Calculated properties

PBE+D3 predicts that rocksalt strontium monotelluride (space group No. 225) has a cell volume per atom of 36.8 Å³ per atom.
Stillinger-Weber (force field) gives CdZnTe₂ (space group No. 160) a cell volume per atom of 31.0 Å³ per atom.